Computed values

## amorphous In-Ga-Zn oxide (In:Ga:Zn = 4:1:1), In atom (bonded to 6 O; 2.74 Å from the defect) at an O vacancy holding two H (charge +2; as one H on metal and a hydroxyl; the missing O was bonded to 3 In and 1 Zn; nearest metals Zn at 1.9 Å, In at 2.1 Å, In at 2.2 Å, In at 2.4 Å and In at 3.6 Å)
r2SCAN meta-GGA results
remark: not checked against measurements; a learned potential made the glass; without the cell's charged background, about 0.2 eV higher per unit of positive charge; with the core hole its sign may differ
initial-state ΔBE(In 1s) vs. the In mean in the defect-free film: -0.28 eV
change in the atom's initial-state In 1s binding energy on introducing the defect: 0.10 eV